| formula | space group | case | theory | result |
|---|---|---|---|---|
| Ag₂PbPd₃ | Cmmm | - | r2SCAN | volume per atom 17.1 Å³ per atom |
| ZrCoGe2 | P4/nmm | - | vdW-DF2 | volume per atom 17.6 Å³ per atom |
| C₁₆H₄F₁₀N₄ | P1̄ | under an applied pressure of 1 GPa | HSE06+D3(BJ) | calculated lowest direct band-gap energy E_dir 3.360 eV; m_h* (harmonic average over directions) 3.997 m₀ |
| Cl₂GeO₂Sn | P4mm | - | r2SCAN | average DOS within approximately ±0.2 eV of the Fermi level 0.410 states/eV per atom |